Calculations on Na3Mn2O5 (space group P-1) with HSE06 yield an electronic band gap at the HSE06 level of 2.22 eV.

Calculations on Ac3O4(N3) (space group R-3m) with r2SCANh yield a calculated E_gap of 4.09 eV.